Computed values

CuGa(S0.896Se0.104)2 (I-42d, No. 122), randomly substituted solid solution; r2SCAN meta-GGA; mixing energy 3.0 meV atom⁻¹; regular-solution interaction parameter 0.065 eV per shared site; calculated density 4.55 g/cm3; excess volume relative to Vegard's law 0.0 %
ZnGaRhO4 (Fd-3m, No. 227), randomly substituted solid solution; r2SCAN meta-GGA; mixing energy -10.4 meV atom⁻¹; regular-solution interaction parameter -0.145 eV per shared site; calculated density 6.71 g/cm3; excess volume relative to Vegard's law 0.0 %